DFT results

originally adsorbate-free Ge(100) with buckled dimer rows in p(2×2) order, with 3.1 O nm⁻² added by adsorption, A = 1.28 nm² per surface cell
functional: r2SCAN+rVV10
remark: a rebuilt layer, which a real surface needn't reach; from a provisional projection
mean ICOHP of the intact back bonds to Ge before the modification (surface Ge bonded to 1 O of the added atoms): -4.85 eV
mean ICOHP of the intact back bonds to Ge after the modification (surface Ge bonded to 1 O of the added atoms): -4.84 eV